Computed values

gallium nitride, $\mathrm{Mn_{Ga}}$-$\mathrm{Sn_{Ga}}$ complex, charge 0, spin 5/2, about C1 symmetry, nucleus: Ga with 4 N at 1.90 to 1.98 Å, 3.23 Å from the atom with the most spin, the higher in isotropic coupling's size of 2 such by r2SCAN on HSE06 geometries -> quadrupole coupling eQVzz/h of ⁶⁹Ga 16.0 MHz, net spin on the atom (in its Voronoi cell) 0.012 electrons